Computed values

Crystal & Space group & Case & Method & E$_{form}$ [eV] \\
\hline
hexagonal WNbO$_{4}$ & #187 & neutral Nb vacancy (V$_{Nb}$), 24-atom cell, chemical potentials of the pure elements & PBE+D3(BJ) & 2.68 \\
trigonal MoTaS$_{3}$Te & #156 & neutral native Ta interstitial (Ta$_{i}$), 24-atom cell, chemical potentials of the pure elements & PBE+D3(BJ) & -0.56 \\
CdZn2Te3 & P3m1 & neutral Zn-on-Cd antisite, 24-atom cell, from the pure elements & SevenNet-0 (machine-learned potential) & -0.07 \\
rhombohedral AlGa$_{2}$ScO$_{6}$ & #146 & neutral antisite Al on the Sc sublattice (Al$_{Sc}$), 40-atom cell, chemical potentials of the pure elements & MACE-MPA-0 (machine-learned potential) & 1.36 \\